Simulation summary

At the vdW-DF2 level, Sr2BiTaO6 [Pmm2] (at a pressure of 8 GPa) (remark: doubtful: it relaxed to a cell whose proportions differ from the given one's by over 8%) shows a mean electron effective mass of 1.31 electron masses. At the PBEsol level, Al3InP4 [P-43m] (under biaxial strain of -0.5% in the (001) plane) (remark: without LO-TO splitting) shows a highest zone-center phonon frequency of 427 cm⁻¹.